With SOGGA, we obtain for Sn3Cu12Sb in No. 42 a near-Fermi-level density of states (DOS, window half-width ≈ 0.4 eV) of 0.253 states/eV per atom.
With DFT (r2SCAN), we obtain for CuCo7Nb3Ti in No. 160 (-4.5% [11-20] uniaxial strain) (remark: doubtful: the average over energy may be far from the value at the Fermi level itself, and can even change the other way) a near-Fermi-level density of states (DOS, window half-width ≈ 0.4 eV) of 1.300 states/eV per atom.
With DFT (r2SCAN), we obtain for W6Mo2Nb2Ta in No. 8 (-1% (100) biaxial strain) a near-Fermi-level density of states (DOS, window half-width ≈ 0.4 eV) of 0.420 states/eV per atom, a strain energy of 4.950 meV/atom and a mean in-plane stress σ∥ (positive = tensile) of -4.905 GPa.
Calculations on WNb2ZrSe8 in No. 25 with r2SCAN+rVV10 yield a near-Fermi-level density of states (DOS, window half-width ≈ 0.4 eV) of 0.526 states/eV per atom.
Calculations on IrCoW2 in No. 51 ((010) biaxial strain, ε∥ = -2.25%, ε⊥ = 0) with DFT (PBEsol) yield a near-Fermi-level density of states (DOS, window half-width ≈ 0.4 eV) of 0.731 states/eV per atom, a strain energy of 37.14 meV/atom and a mean in-plane stress σ∥ (positive = tensile) of -19.95 GPa.
Calculations on Sc4SbS2 in Cmcm (-3% biaxial strain in the (001) plane) with hybrid DFT (HSE06) yield a near-Fermi-level density of states (DOS, window half-width ≈ 0.4 eV) of 0.390 states/eV per atom, a strain energy of 17.57 meV/atom and a mean in-plane stress σ∥ (positive = tensile) of -4.727 GPa.
Calculations on Cu6Ag6RuCo3 in No. 6 (-0.5% [100] uniaxial strain) with DFT (PBEsol) yield a near-Fermi-level density of states (DOS, window half-width ≈ 0.4 eV) of 0.698 states/eV per atom, a degree of spin polarisation around EF of -45.49 %, a largest on-site spin moment of 1.751 μB, a strain energy of 0.195 meV/atom and a longitudinal stress in uniaxial tension (+) or compression (−) of -0.858 GPa.
Calculations on BiSn2Au6Ni3 in No. 156 with rVV10 yield a near-Fermi-level density of states (DOS, window half-width ≈ 0.4 eV) of 0.517 states/eV per atom.